amorphous HfO2, one Ne atom, at one cell's lowest site, centred 2.29 Å from the nearest atom of the undisturbed glass, closest contact Ne to O 2.43 Å by r2SCAN+rVV10 (remark: not checked against measurements; a learned potential made the glass) -> E_sol (vs. free gas, < 0 if bound) 0.31 eV, ΔZPE of dissolution 0.03 eV
wurtzite AlN with 8.33% Be and 8.33% Ti on the cation sublattice, fully relaxed, single Al40Be4Ti4N48 SQS, single domain by hybrid DFT (HSE06) (remark: not checked against measurements) -> piezoelectric stress coefficient e33 1.77 C/m², piezoelectric stress coefficient e31 -0.51 C/m², piezoelectric stress coefficient e15 -0.21 C/m², e31,eff of a substrate-clamped thin film -1.15 C/m²
amorphous InGaZnO4, Zn atom (bonded to 4 O; 2.90 Å from the defect) at an O vacancy (charge +2; the missing O was bonded to 1 In and 2 Ga; nearest metals Ga at 1.9 Å, Ga at 2.2 Å, In at 2.3 Å, Zn at 2.8 Å and Zn at 2.9 Å) by HSE06 on r2SCAN geometries (remark: such values missed their lab check; a learned potential made the glass) -> ⁶⁷Zn NQCC (C_Q) -19.6 MHz
clean Ru(0001) surface, reaction HfCl4 → HfCl3* + Cl* at a full inhibitor layer of hexafluoroacetylacetone (enol) (bound by Hhfac → C5HO2F6* + ½ H2; 2.5 per nm²), 1.57 nm² surface unit cell by rev-vdW-DF2//r2SCAN+rVV10 (remark: not checked against measurements; the inhibitors move aside, over an unknown barrier; the top may be a constrained point on the way into the layer) -> energy of the transition state with respect to the separated reactants 0.34 eV, ΔETS = ETS(with inhibitor) − ETS(without inhibitor), best site on each surface 2.67 eV
heavily selenium-doped GaAs (F-43m, 1.4×10²¹ dopant atoms/cm³ on 6.25% of the arsenic sites), neutral dopants in a periodic supercell, undoped r2SCAN lattice parameters, without SOC by DFT (r2SCAN) (remark: not checked against measurements) -> electron Fermi energy (EF − Ec) from the unperturbed host band structure at the same carrier concentration 0.879 eV, density of states at the Fermi energy for a rigid-band model of the pristine host with equal electron density 7.6e+21 per eV per cm³
Cl atom elimination from CH2(SiCl3)2 upon gas-phase electron capture to leave the SiCl3CH2SiCl2⁻ anion, parent molecule: bis(trichlorosilyl)methane by ωB97M-V//ωB97X-D3(BJ) (remark: not checked against measurements) -> thermodynamic threshold energy at 0 K 2.02 eV
anion dissociation (WF3⁻ → WF2 + F⁻, gas phase) by ωB97M-V//ωB97X-D3(BJ) (remark: not checked against measurements; a ground state's spin is unsure) -> fragmentation energy at 0 K 3.03 eV
reaction of HCl with InCl2(H2O)–AsH2 (model compound for InAs) that cleaves the In–As linkage in aqueous solution, route starting with metal binding of the new group, in 1 M pre-associated etchant with 3 extra explicit solvent waters by ωB97M-V/SMD//B3LYP-D4 (remark: this method missed its lab check; the change with temperature is unreliable; the metal has fewer neighbors than in many solids, so may react far more easily than its film; the metal may hold too few waters; ωB97M-V's barriers on metals are below measured ones) -> Gibbs energy of activation at 80 °C taken as the largest increase from the reactants or any preceding minimum 51.4 kJ/mol, decadic logarithm of the Eyring–Polanyi rate per bond in s⁻¹ at 80 °C with the pre-formed etchant complex at 1 mol dm⁻³ 5.3
wurtzite GaN, Au incorporated on the Ga sublattice (Au_Ga), total magnetization (μB): 1 for q = -1, 0 for q = -2 by HISS (remark: such barriers missed their lab check, and real ones can be far lower) -> Eb,n (classical, CC diagram, q = -1 before capture) 0.36 eV, nonradiative electron capture barrier in the Marcus approximation, charge state -1 before capture 0.31 eV, Marcus activation energy for hole capture by the defect in charge state -2 1.65 eV
1T-TiS2 monolayer, free-standing, with one top-side S point vacancy and one Ir atom, adsorption geometry, approach from the underside by r2SCAN+rVV10 -> Bader partial charge of iridium -0.35 e, r_min(Ir–S) 2.23 Å, r_min(Ir–Ti) 2.59 Å
gas-phase dissociative electron attachment e⁻ + La(OMe)3 → La(OMe)2 + OCH3⁻ by r2SCAN-D4//ωB97X-D3(BJ) (remark: not checked against measurements) -> thermodynamic threshold energy at 0 K 2.98 eV
Zr-for-Nb substitution at a (11-20)-plane 180° domain wall in the R3c phase of LiNbO3, on the Y wall with the defect in charge state -1 at (0, 0, 0) of the paraelectric parent's rhombohedral cell, one defect every 82 Å² of wall by HSE06 on r2SCAN+rVV10 geometries (remark: not checked against measurements) -> pristine-wall migration barrier for the same area of wall 0.219 eV
surface reaction SiCl2N(C(CH3)(NCH(CH3)2))(CH(CH3)2)(ads) → iPr-amd(ads) + SiCl2(ads) on NiSi2(111) with Si termination, iPr-amd: N,N'-diisopropylacetamidinate by rev-vdW-DF2 (remark: not checked against measurements) -> reaction energy at infinite separation of the adsorbed species -0.10 eV
FeSi-type RuSi (P213), interstitial H atom (H_i) by r2SCAN with HSE06 band edges (remark: this method missed its lab check) -> maximum stable charge state 1 e, minimum stable charge state 0.00 e
perovskite SrHfO3 with 1 Nb for Hf and 1 N for O in 8 formula units, lowest arrangement found, stress-free, space group P1, pseudocubic axes a ≤ b ≤ c by r2SCAN+rVV10 (remark: not checked against measurements; includes local shifts around the defects) -> average polar displacement of Hf along a 0.003 Å, mean Hf polar displacement along the b axis 0.001 Å, mean Hf polar displacement along the c axis 0.015 Å
SiClI* → SiI* + Cl* on the Si-terminated TaSi2(10-12) surface by harmonic transition-state theory on RPBE//rev-vdW-DF2 -> decadic logarithm of the forward rate coefficient in s⁻¹ at 200 °C 8.2, decadic logarithm of the forward rate coefficient in s⁻¹ at 300 °C 9.0, decadic logarithm of the forward rate coefficient in s⁻¹ at 400 °C 9.5, common logarithm of the rate constant of the back reaction in s⁻¹ per site, at 300 °C and unit coverages 3.7
layered hexagonal (held flat) Al0.75Sc0.25N with Ga on 16.7% of the cation sites, clamped to the wurtzite phase's (0001) plane at -3% biaxial strain, one quasi-random Al28Sc12Ga8N48 cell by HSE06 on r2SCAN+rVV10 geometries (remark: not checked against measurements) -> valence band maximum relative to that of the wurtzite film, aligned at the anions 1.17 eV, anion-aligned CBM shift from the wurtzite film -0.18 eV
ZrSiO4 (I41/amd), vacancy of Zr, charge -3, spin 1/2, about Cs symmetry, nucleus: Zr with 8 O at 2.13 to 2.28 Å, 4.59 Å from the atom with the most spin by hybrid DFT (HSE06) (remark: this charge is never the stable one; the state is in doubt; the isotropic part is numerically unsure by about 3 MHz; the isotropic part lacks core polarization) -> ⁹¹Zr Fermi contact term A_iso 0.90 MHz
AlMe3 adsorbed on a free monolayer of MoS2, with one top S in 16 missing, non-dissociative adsorption, θ = 0.72 nm⁻² by r2SCAN+rVV10 (remark: not checked against measurements) -> Ead with ½ E(Al2Me6) as the gas-phase reference -0.09 eV
interstitial H in amorphous In-Zn oxide (In:Zn = 1:1), 162-atom sample no. 6 by DD-PBE0 + transition-state theory with r2SCAN prefactors (remark: a learned potential made the glass; the activation energy is too high, to judge by measurements; the highest saddle's energy is only estimated) -> diffusion activation energy of the defect (charge state +1, 100–400 °C) 1.01 eV, log10 of the diffusion pre-exponential factor D0 in cm²/s, charge state +1, 100 to 400 °C -2.3
acac-release step SiH3OC(CH3)(CHC(CH3)(O))* ⟶ acac* + SiH3* at the Co(0001) surface, acac: acetylacetonate by rev-vdW-DF2 (remark: this method missed its lab check; a lower, chelated state may have been missed; the path may rise further; it probably has a faster way to split; only an estimate, as no saddle converged; further bonds break past the saddle) -> ETS − EIS, with the adsorbed reactant as initial state 0.10 eV
the gas-phase reaction Hf(NHtBu)(NMe2)3 → Hf(NH2)(NMe2)3 + Me2C=CH2 by transition-state theory on r2SCAN-D4//PBE0-D3(BJ) (remark: not checked against measurements) -> log10 k∞ (s⁻¹) at 200 °C -17.8, log10 k∞ (s⁻¹) at 300 °C -12.4, log10 k∞ (s⁻¹) at 400 °C -8.6
AlLi (Fd-3m), interstitial N atom (N_i) by r2SCAN + defect scattering theory (remark: not checked against measurements; another form has nearly the same energy) -> specific residual resistivity (dilute limit) 90.5 μΩ cm per at.%
short-circuited Ru(0001)/Hf0.5Zr0.5O2(111)/Ru(0001) capacitor with a polar Pca2_1 film, 6 cation planes thick, ordered alloy, hcp Ru strained to fit the film, abrupt single-domain model, polarization counted from cubic fluorite, with Nb in place of all the outermost cations and 1/2 O added for each outermost cation at its top interface, polarized toward the top interface, planes counted from the interface that the polarization points away from by r2SCAN+rVV10 (remark: not checked against measurements; the film became distorted at an interface) -> DOS at the Fermi level in cation layer 1 0.082 per eV per cation, DOS at the Fermi level in cation layer 2 0.0047 per eV per cation, DOS at the Fermi level in cation layer 3 0.00023 per eV per cation, DOS at the Fermi level in cation layer 4 0.00036 per eV per cation, DOS at the Fermi level in cation layer 5 0.0072 per eV per cation, DOS at the Fermi level in cation layer 6 0.18 per eV per cation